With DFT-PBE, we obtain for Cs3Cl2Br in Immm (remark: doubtful) a hole mass (harmonic mean over directions) of 1.947 m_e.
With rev-vdW-DF2, we obtain for PbZnTiO4 in I4mm (remark: doubtful: the gap is so narrow that the bands may be inverted) a hole mass (harmonic mean over directions) of 1.016 m_e.
Calculations on rocksalt CsBr (biaxial ε∥ = -1.5%, (001) plane) with DFT-HSE06 yield a computed smallest direct gap of 5.457 eV. In experiments on unstrained CsBr (CsCl type, Pm-3m), the band gap is 7.3 eV (mostly low-temperature values).
With SevenNet-0 (machine-learned potential), we obtain for purple plague (AuAl2) a formation energy of -0.45 eV per atom. Experiment gives AuAl2 (Fm-3m) a formation enthalpy of -30.2 kcal/mol (298 K).